* Ge2As2Te5 (P-3m1), neutral Te-on-As antisite, 36-atom cell, from the pure elements: PBE+rVV10L (remark: doubtful: it includes the strain energy of another functional's geometry) formation enthalpy 0.51 eV
* ordered SnS1.8Se0.2 (Cm), free-standing 2D crystal, 1 ML: PBE+D3(BJ) (remark: doubtful) E_vac − E_CBM 5.22 eV
* PtSTe (P-3m1), tellurium-site antimony (Sb_Te), site fraction 1/8: rev-vdW-DF2 N(E) within ~0.4 eV of E_F 0.448 states/eV per atom
* GaAgSeTe (P3m1), (11-20) facet, t_film = 3.8 Å: LDA (remark: doubtful: the cells may differ in a second way, such as a distortion that only some of them made, so their differences needn't come from the stated change) IP 5.93 eV
* Co2C (Pnnm), (0 0 1) facet, t_film = 4.2 Å: LDA WF 5.45 eV
* Nb5VSn2 (P-4m2): PBE ΔE_f -0.14 eV/atom
* SnSSe (P3m1): HSE06@PBE calculated smallest valence-to-conduction band gap at the same k-point 1.561 eV
* Ni (Fm-3m), indium substitutional (In_Ni), 3.7% In doping: LDA N(E) within ~0.4 eV of E_F 1.458 states/eV per atom, degree of spin polarisation around E_F -61.76 %, maximum spin magnetic moment on a single atom 0.673 Bohr magnetons
* MoPH (P-6m2), (11-20) facet, t_film = 9.1 Å: PBE surface energy 1.57 J/m2
* CoNiSi4 (P4/mmm), (101) surface, 6.2 Å film: SevenNet-l3i5 (machine-learned potential) surface energy 1.30 J/m2
* α-GaLiO2: PBEsol ΔE_f -2.06 eV/atom
* PbBa (Cmcm): PBE ΔE_f -0.61 eV/atom [experiment: formation enthalpy -36 kcal/mol (298 K)]
* B20 NiSi (P213), (001) surface, 11.3 Å film: PBE mean nearest-neighbor separation 2.334 Å, film thickness (nucleus to nucleus) 9.976 Å, minimum distance between any two atoms 2.275 Å
* ordered Cd0.5Hg0.5Se0.25Te0.75 (R3m), (11-20) facet, t_film = 11.6 Å: RPBE (remark: doubtful: it includes the strain energy of another functional's geometry) surface energy 0.07 J/m2
* Pd2GeSi (P4/mmm), (110) surface, 6.5 Å film: PBEsol WF 4.72 eV
* zircon-type HfSiO4, (1 1 0) facet, t_film = 9.2 Å: PBEsol IP 7.78 eV
* SiO2 (R32), (10-10) facet, t_film = 4.6 Å: WC (remark: doubtful: it includes the strain energy of another functional's geometry) surface energy 1.10 J/m2 [experiment: SiO2 (quartz, P3121): surface energy 1.03 J/m² (single crystal, (10-10) face, fracture surface energy, may include dissipation, double cantilever beam cleavage)]
* ferroelectric NbLiO3 (R3c): PBE hole eff. mass (directional harmonic avg.) 2.027 m₀
* CuCo (P-6m2), (11-20) facet, t_film = 4.9 Å: PBEsol surface energy 2.30 J/m2
* PdF4 (I41md), (1 0 0) facet, t_film = 9.9 Å: PBEsol WF 8.72 eV
* Pd3Bi2S2 (R-3m): PBEsol N(E) within ~0.4 eV of E_F 0.447 states/eV per atom
* WO2 (P63/mmc), free-standing 2D crystal, 4 ML: rev-vdW-DF2 mean nearest-neighbor separation 2.051 Å, out-of-plane distance between the outermost atoms 17.65 Å, mean interlayer distance 5.056 Å
* HfNb2TiC4 (C2/m), (010) surface, 7.9 Å film: optB88-vdW calculated band gap E_g 0.00 eV
* rock-salt NaCl, (1 1 0) facet, t_film = 9.9 Å: PBE+D3 surface energy 0.50 J/m2 [experiment: NaCl (Fm-3m): surface energy 0.3 J/m² (experimental)]
* ice VIII (H2O), oxygen-site nitrogen (N_O), 25% N doping: PBE+D3(BJ) net spin magnetization integrated over the cell 1 Bohr magnetons
* AlCuSSe (Cm), sulfur-site chlorine (Cl_S), 25% Cl-doped, at a (11-20) biaxial strain of -2.25% (ordered structure's axes): PBE cell parameter a 6.573 Å, b-axis length 4.163 Å, c 6.650 Å, ⟨d_NN⟩ (dopant site, 4-fold coordination) 2.889 Å, relative change in mean atomic volume 5.777 %
* Pb, film, in (0001) orientation,, t ≈ 15 Å, outermost Pb atoms replaced with Sn: r2SCAN WF 4.07 eV
* CdSnAs2 (R-3m), neutral As-on-Sn antisite, 28-atom cell: TPSS N(E) within ~0.4 eV of E_F 0.516 states/eV per atom
* In3P2Sb (Imm2), (100) surface, 8.7 Å film: PBEsol IP 5.00 eV
* ordered Ga0.8Al0.2P0.4As0.6 (R3m), (11-20) facet, t_film = 7.9 Å: r2SCAN calculated band gap E_g 1.35 eV
* VZrC2 (R-3m), (10-10) facet, t_film = 3.6 Å: PBEsol WF 3.33 eV
* CuAgHf4 (C2/m): PBEsol minimum distance between any two atoms 2.851 Å